{"formula": "one Ta atom on a free-standing 1H-MoS2 sheet with an O impurity on one S site of the upper surface", "xc": "r2SCAN+rVV10", "remark": "not checked against measurements; a lower state that displaces an atom of the sheet isn't counted", "barrier to pass through the sheet from its deepest site [eV]": 2.94}
{"formula": "wurtzite Al0.83Sc0.17N alloyed with Y at 2.08% of the cation sites", "case": "zero pressure, single Al39Sc8YN48 SQS realization, uniform (no nucleation or domain walls) switching through the layered hexagonal structure", "xc": "DFT-PBEsol", "spontaneous polarization (half the charge switched along c) [μC/cm²]": 121.4}
{"formula": "Cu 3-mer on clean Si(100) reconstructed p(2×2) with buckled dimers", "case": "minimum-energy configuration found, non-reacted with the surface", "xc": "DFT-PBEsol", "remark": "the same calculation in r2SCAN+rVV10 missed its lab check; may include a change of the surface itself; an atom lies within the surface", "energy to detach one atom as an isolated adatom [eV]": 0.47}
{"formula": "bare W(110)", "case": "reaction Ta(NtBu)(NMe2)3 → Ta(NtBu)(NMe2)2* + NMe2* (Ta(NtBu)(NMe2)3 = (tert-butylimido)tris(dimethylamido)tantalum) at a full inhibitor layer of (dimethylamino)trimethylsilane (bound by SiMe3(NMe2) → SiC5H14N* + ½ H2; 2.0 per nm²), 1.48 nm² cell, gas at 10 Pa", "xc": "transition-state theory on rev-vdW-DF2//r2SCAN+rVV10", "remark": "not checked against measurements; the inhibitors move aside, over an unknown barrier; the product can fall back, so it assumes a further step that takes 1 s; with estimated vibrations", "log10 of the net rate per site in s⁻¹, ignoring competing reactions (150 °C)": -38.7, "log10 of the net rate per site in s⁻¹, ignoring competing reactions (250 °C)": -34.9, "log10 of the net rate per site in s⁻¹, ignoring competing reactions (350 °C)": -32.4}